{"formula": "Ga₂MoO₆", "sg": "#150", "xc": "r2SCAN+U", "net spin moment [μ_B/atom]": 0.00}
{"formula": "Ag₃SCl", "sg": "#160", "xc": "r2SCAN+rVV10", "net spin moment [μ_B/atom]": 0.00}
{"formula": "B2 TiOs", "xc": "r2SCAN", "net spin moment [μ_B/atom]": 0.00}
{"formula": "RbLiTeS₃O₁₂", "sg": "#173", "xc": "r2SCAN", "net spin moment [μ_B/atom]": 0.00}
{"formula": "Zn2PO4", "sg": "P-1", "xc": "r2SCAN", "net spin moment [μ_B/atom]": 0.00}
{"formula": "Na₂TaSbO₆", "sg": "#11", "xc": "r2SCAN", "net spin moment [μ_B/atom]": 0.00}
{"formula": "CsWO₃(OH)", "sg": "#14", "xc": "r2SCAN", "net spin moment [μ_B/atom]": 0.00}
{"formula": "Ag₂GeS₃", "sg": "#36", "xc": "HSE06", "net spin moment [μ_B/atom]": 0.00}
{"formula": "RbZr3C2O2", "sg": "R-3m", "xc": "PBEsol", "net spin moment [μ_B/atom]": 0.00}
{"formula": "Cs₃NbF₈", "sg": "#121", "xc": "r2SCAN", "net spin moment [μ_B/atom]": 0.00}
{"formula": "GeH₂·NH₃·H₂O", "sg": "#4", "xc": "r2SCAN+rVV10", "net spin moment [μ_B/atom]": 0.00}
{"formula": "Li₂GeS₃", "sg": "#44", "xc": "r2SCAN", "net spin moment [μ_B/atom]": 0.00}